First-principles data

ligand redistribution ReCl₅(g) + SiH₂Cl₂(g) → ReHCl₄(g) + SiHCl₃(g) / ωB97M-V//ωB97X-D3(BJ) / transmission coefficient κ (Eckart tunneling, highest TS, 100 °C) 1 / transmission coefficient κ (Eckart tunneling, highest TS, 200 °C) 1 / transmission coefficient κ (Eckart tunneling, highest TS, 300 °C) 1 / transmission coefficient κ (Eckart tunneling, highest TS, 400 °C) 1
gas-phase ligand exchange Rh(hfac)(CO)2 + Si2H6 → RhH(CO)2 + CF3C(O)CHC(CF3)OSiH2SiH3, hfac: hexafluoroacetylacetonate / ωB97M-V//ωB97X-D3(BJ) / transmission coefficient κ (Eckart tunneling, highest TS, 100 °C) 1 / transmission coefficient κ (Eckart tunneling, highest TS, 200 °C) 1 / transmission coefficient κ (Eckart tunneling, highest TS, 300 °C) 1 / transmission coefficient κ (Eckart tunneling, highest TS, 400 °C) 1